Calculated properties

- tetragonal AgMgCa6 in I4/mmm: r²SCAN small-sphere absorption in water over the 400–700 nm range 65 μm²/μm³, small-sphere absorption in water over the 700–1350 nm range 4.7 μm²/μm³
- orthorhombic Cd2Eu5Sb5F in Cmcm: r2SCAN+rVV10 small-sphere absorption in water over the 400–700 nm range 7.2 μm²/μm³, small-sphere absorption in water over the 700–1350 nm range 4.5 μm²/μm³